Calculations on initially clean Rh(111) after adsorption of 8.0 N atoms per nm² (surface unit cell of 0.75 nm²) with rev-vdW-DF2//r2SCAN+rVV10 (remark: r2SCAN+rVV10 missed its lab check on level shifts; r2SCAN+rVV10's magnetism here may be an artefact) yield a work function Φ of 6.17 eV and a ΔWF vs. unmodified surface of 0.73 eV.

With DFT-r2SCAN, we obtain for Ta solute at a Σ7 (111) twist boundary in fcc Cu (one solute per 1.16 nm² of boundary area) (remark: not checked against measurements) a solute segregation energy at the as-cleaved fracture surface, no redistribution to more stable sites, relative to a substitutional site in bulk Cu (negative means attraction to the surface) of 0.38 eV.

Calculations on an N atom (in C12H30MoN4; bonded to 2 C and Mo) of reacted Mo(NtBu)2(NMe2)2 (split into C10H24MoN3 (on W) and C2H6N (on W)) on bare W(110) surface (coverage = 0.67/nm2) with RPBE ΔSCF on r2SCAN+rVV10 geometries (remark: not checked against measurements; other products may be lower) yield a core-level N 1s binding-energy shift (relative to N bonded to 2 C and Mo in gaseous Mo(NtBu)2(NMe2)2, after adding the adsorbate-free surface's work function) of -0.51 eV.

Calculations on the surface reaction CH3CH2CH2C_ads → CH3CH2CHC_ads + H_ads on NiSi(010) terminated by both Ni and Si atoms (axis convention b < a < c) with RPBE//rev-vdW-DF2 yield an E_TS − E_IS, with the adsorbed reactant as initial state of 0.70 eV.